zircon-type ZrSiO4, P(Si)–V(Si), charge state 0, Cs symmetry by RPBE at r2SCAN's lattice → average distance between the defect P atom and 4 neighboring O atoms 1.552 Å, O–O bond length at the defect 1.325 Å